First-principles data

According to SCAN+rVV10, hexagonal RbY2TlTe4 (P-6m2) has an E_form of -1.4 eV atom⁻¹.
At the HSE level, orthorhombic YNi3Si2 (Cmmm) (remark: doubtful: it includes the strain energy of another functional's geometry) shows an E_form of -0.7 eV atom⁻¹.
At the PBEsol+D3(BJ) level, tetragonal B7N4P3 (I-4m2) (remark: doubtful: it includes the strain energy of another functional's geometry) shows an E_form of -0.6 eV atom⁻¹.
According to HSE, orthorhombic Pd6In3Hf2Ga (Cmmm) has an E_form of -0.8 eV atom⁻¹.
According to HSE, tetragonal YScSb (P4/nmm) has an E_form of -1.0 eV atom⁻¹.
At the PET-MAD-S 1.6 (machine-learned potential) level, tetragonal AgGa2AsTe2 (I-4m2) shows an E_form of -0.4 eV atom⁻¹.
At the HSE level, trigonal Hf2N2Se (P-3m1) (remark: doubtful: it includes the strain energy of another functional's geometry) shows an E_form of -1.9 eV atom⁻¹.
According to HSE, tetragonal Ta2W (I4/mmm) (remark: doubtful: it includes the strain energy of another functional's geometry) has an E_form of -0.1 eV atom⁻¹.
According to GGA-PBEsol, monoclinic MgHgZn2Te2Se2 (C2) has an E_form of -0.5 eV atom⁻¹.
According to r²SCAN, Ti6HfNb2In3 (Cmmm) has an E_form of -0.2 eV atom⁻¹.
At the MS1 level, Sn3S (R-3c) shows an E_form of 0.1 eV atom⁻¹.
At the revTPSS level, trigonal W3S2Se4 (P3m1) (remark: doubtful: it includes the strain energy of another functional's geometry) shows an E_form of -0.4 eV atom⁻¹.